First-principles data

Task: estimate the r2SCAN result for He bound to the N vacancy in MoN [Pnma] (He coordination: 4 Mo + 3 N) (remark: not checked against measurements).
Answer: vacancy trapping energy of interstitial helium neglecting zero-point energy (positive when trapping is favorable) 0.68 eV and interstitial He–vacancy binding energy including zero-point energy (positive = attractive) 0.73 eV